Calculated properties

With ωB97M-V//ωB97X-D3(BJ), we obtain for the gas-phase ligand-exchange reaction SiBr4 + SiH3N(CH3)2 → SiBr3N(CH3)2 + SiH3Br a transmission coefficient κ (Eckart tunneling, highest TS, 100 °C) of 1, a transmission coefficient κ (Eckart tunneling, highest TS, 200 °C) of 1, a transmission coefficient κ (Eckart tunneling, highest TS, 300 °C) of 1 and a transmission coefficient κ (Eckart tunneling, highest TS, 400 °C) of 1.
With ωB97M-V/C-PCM//B3LYP-D4, we obtain for the wet-etch step in which NH3 in water breaks the Ta-O bond of the Ta2O5 cluster model TaO(OH)2-OTaO(OH)2 (3 added explicit waters, c(etchant) = 1 mol/L, via initial addition of the new group to the metal) (remark: this method missed its lab check; includes the metal's uptake of water; the metal may hold too few waters; forms with a further bridge, which can be much lower, were left out) a G_rel of the reactant complex (RC) at 25 °C, with the infinitely separated reactants set to zero of -113.0 kJ mol⁻¹, a Gibbs free energy of the first transition state (Ta-N bond formation) relative to the separated reactants at 25 °C of -50.5 kJ mol⁻¹, a Gibbs free energy change from the separated reactants to the bond-intact intermediate bearing a new non-water ligand on the metal center at 25 °C of -124.5 kJ mol⁻¹, a ΔG_TS2 relative to the free reactants (Ta-O breaking, T = 25 °C) of -38.6 kJ mol⁻¹ and a relative free energy of the product complex (PC) at 25 °C, with the sum of the isolated reactants set to zero of -90.2 kJ mol⁻¹.
With DD-RSH-CAM, we obtain for a copper-on-germanium substitution in zinc blende GeSi (remark: this method missed its lab check on levels) an emission linewidth at 300 K for hole capture by the -2 charge state of 0.19 eV.
With ωB97M-V/SMD//B3LYP-D4 with no outer waters, we obtain for [Cu(H2O)4]⁺(aq) + C2H3N4⁻(aq) ⇌ [Cu(C2H4N4)(OH)](aq) + 3 H2O (ligand, in any protonation state: 3-amino-1,2,4-triazole) (remark: this method missed its lab check; the method's mean absolute error on like measurements is 8.1 log units) a log10 of the association constant at 25 °C of 15.5 and a standard free energy of reaction (ΔG°_r, 25 °C) of -88.4 kJ mol⁻¹.
With scalar-relativistic PBE0, we obtain for a neutral He atom interacting with a neutral Ba atom in vacuum (for the lowest-energy unrestricted determinant found) (remark: unlike r2SCAN's) a number of excess majority-spin electrons at a distance of 0.2 Å of 0.00, a number of excess majority-spin electrons at a distance of 0.25 Å of 0.00, a number of excess majority-spin electrons at a distance of 0.3 Å of 0.00, a number of excess majority-spin electrons at a distance of 0.7 Å of 0.00, a number of excess majority-spin electrons at a distance of 0.8 Å of 0.00 and a number of excess majority-spin electrons at a distance of 0.9 Å of 0.00.
Calculations on an O atom (bonded to 1 In and 2 Ga; 3.26 Å from the defect) at an O vacancy (charge +2; the missing O was bonded to 1 In, 1 Ga and 2 Zn; nearest metals Zn at 2.1 Å, In at 2.2 Å, Zn at 2.3 Å, Ga at 2.6 Å and Ga at 3.6 Å) in amorphous InGaZnO4 (cooled at 3 K/ps) with r2SCAN meta-GGA (remark: not checked against measurements; a learned potential made the glass; includes a lasting rearrangement of the glass; without the cell's charged background, about 0.2 eV higher per unit of positive charge; with the core hole its sign may differ) yield an initial-state O 1s core-level binding energy shift relative to the O average in the defect-free film of 0.00 eV and an initial-state O 1s core-level shift (CLS) from the same atom's binding energy in the pristine structure of -0.37 eV.
With optB88-vdW//rev-vdW-DF2, we obtain for (CH3)2NNH2 adsorbed on the W(110) surface (remark: the same calculation in rev-vdW-DF2 missed its lab check on binding energies) a ΔG of adsorption at 200 °C and a pressure of 10 Pa, harmonic adsorbate model of -0.49 eV, a ΔG of adsorption at 300 °C and a pressure of 10 Pa, harmonic adsorbate model of -0.21 eV and a ΔG of adsorption at 400 °C and a pressure of 10 Pa, harmonic adsorbate model of 0.06 eV.
With PBE0-D3(BJ)//ωB97X-D3(BJ), we obtain for the gas-phase dissociative electron attachment e⁻ + Sn(hmds)2 → Sn(hmds) + hmds⁻ (hmds: bis(trimethylsilyl)amido) (remark: not checked against measurements) a thermochemical threshold at 0 K of 0.83 eV.